According to r2SCAN meta-GGA, tetragonal LaAgO (space group P4/nmm) has a ΔE_f of -2.12 eV per atom.
According to r²SCAN+U, triclinic V₄Si₄O₁₃ (space group P1̄) has a ΔE_f of -2.73 eV per atom.
According to r2SCAN meta-GGA, tetragonal Nb₂Ir₂GaSb (space group I4̄2d) has an electron occupation of the 4d subshell per niobium atom of 4.1, a niobium 4d band centre (filled states only, valence band top at zero) of -2.37 eV, an electron occupation of the 5d subshell per iridium atom of 7.9, an iridium 5d band centre (filled states only, valence band top at zero) of -3.23 eV, an electron occupation of the 4s subshell per gallium atom of 1.2 and a gallium 4s band centre (filled states only, valence band top at zero) of -6.57 eV.
At the r²SCAN+rVV10 level, monoclinic C₁₀H₁₆N₆NiO₆ (space group P2₁/c) shows a minimum oxygen–hydrogen bond distance d_min of 0.99 Å, a minimum nitrogen–hydrogen bond distance d_min of 1.02 Å, a minimum carbon–hydrogen bond distance d_min of 1.08 Å, a minimum carbon–nitrogen bond distance d_min of 1.16 Å, a minimum oxygen–nitrogen bond distance d_min of 1.27 Å and a minimum carbon–oxygen bond distance d_min of 1.32 Å.